{"formula": "cubic lanthanum dihydride", "case": "neutral H self-interstitial, 48-atom cell, H-rich", "xc": "r²SCAN+D3(BJ)", "remark": "doubtful: it includes the strain energy of another functional's geometry", "formation energy [eV]": -0.63}
{"formula": "Zn₂Cd₂SSeTe₂", "sg": "Pmm2", "xc": "PBE", "electron effective mass [m_0]": 0.07}
{"formula": "LaNiBP", "sg": "P4/nmm", "xc": "r2SCAN", "mean atomic volume [A^3/atom]": 16.6}
{"formula": "ordered Sc₀.₇₅Ga₀.₂₅N", "sg": "R3̄m", "case": "S substituting for N (next to 3 Ga and 3 Sc), 6.25% S", "xc": "AM05", "calculated widest gap in the density of states around EF [eV]": 0.449, "calculated HOMO-LUMO energy gap ΔEHL [eV]": 0.000}